DFT results

GGA-PBEsol gives YHfZr3AlN2 (P3m1) (under an applied pressure of 15 GPa) a change in volume of -9.774 %.
GGA-PBE gives a freestanding sheet of TaS2 (under an in-plane biaxial strain of -1%) (remark: without LO-TO splitting) a top optical phonon of 371 cm-1.
GGA-PBEsol gives Cu2GaAlO4 (P-3m1) a mean electron mass of 0.52 m_e.
r²SCAN predicts that Ba4CrMo2O12 (R-3m) has a largest spin moment on one atom of 2.150 μB.
GGA-PBEsol gives Ba2SnTiO6 (P4/mmm) (-0.5% biaxial strain in the (110) plane) a theoretical smallest direct gap of 2.045 eV.
GGA-PBEsol gives CsRbPb2I6 (P4/mmm) a theoretical band gap of 1.16 eV.
r²SCAN predicts that Y4As2Te3 (P-43m) has a volume of 38.1 Å³/atom.
PET-MAD-S 1.6 (machine-learned potential) predicts that TaSi3C4 (P3m1) has a lowest optical phonon at the zone centre (negative if imaginary) of 114.2 cm⁻¹.
PBE+SOC gives WSe3 (P6/mmm) a density of states within about 0.4 eV of the Fermi level of 0.727 states/eV per atom.
r²SCAN predicts that Ru2GeSi (P4/mmm) (+2% biaxial strain in the (110) plane) has a density of states within about 0.2 eV of the Fermi level of 0.159 states/eV per atom, a mean Fermi velocity of 7.803 10⁵ m/s, an energy relative to the unstrained cell of 10.79 meV/atom and a mean in-plane stress, positive in tension of 6.358 GPa.
r2SCAN+D3(BJ) predicts that Zr3Se2S4 (P-1) (-0.5% biaxial strain in the (001) plane) has a volume of 23.6 Å³/atom.
GGA-PBEsol gives RuSi (P63/mmc) (starting prototype: wurtzite) an energy relative to the P213 structure of 697.7 meV/atom.
r²SCAN predicts that SiGe2N4 (P21/m) (+0.5% biaxial strain in the (001) plane) has a volume of 11.7 Å³/atom.
GGA-PBE predicts that SnGeSi6 (Amm2) (ε_[010] = -0.8%, uniaxial) has a volume of 22.4 Å³/atom.
GGA-PBE gives NaHHf2O5 (Cm) (remark: doubtful) a hole mass (harmonic mean over directions) of 1.611 m_e.
GGA-PBE predicts that B2 WMo (initial structure: CsCl type) has a theoretical band gap of 0.00 eV.
GGA-PBE gives V2RuNiSi2 (R3m) (remark: doubtful: the gap is so narrow that the bands may be crossed or inverted) a theoretical smallest direct gap of 0.162 eV.
GGA-PBE predicts that HfZrTi2Si2Ge2 (Pm) (-2% biaxial strain in the (100) plane) has a volume of 16.5 Å³/atom.
GGA-PBEsol predicts that TaNbO5 (Pmn21) has a lattice constant a of 3.835 Å, a lattice constant b of 3.900 Å, a lattice constant c of 12.95 Å, a density of 6.067 g/cm³ and a mean distance to the nearest neighbour of 1.885 Å.
PET-OMat-S (machine-learned potential) predicts that RuNi3Si8 (C2/m) has a lowest optical phonon at the zone centre (negative if imaginary) of 89.57 cm⁻¹.
GGA-PBE predicts that Cs2SnI6 (Fm-3m) (remark: doubtful: the gap is so narrow that the bands may be inverted) has a hole mass (harmonic mean over directions) of 0.997 m_e.
PET-OMAD-S (machine-learned potential) gives Zr5CN4 (R-3m) (remark: without LO-TO splitting) a top optical phonon of 598 cm-1.
r2SCAN+D3(BJ) predicts that W3VS4Te4 (Pm) has a mean distance from the V site to its 2 nearest neighbours of 2.294 Å.
HSE06@PBE gives MgZn3S2Se2 (Amm2) a theoretical band gap of 2.83 eV.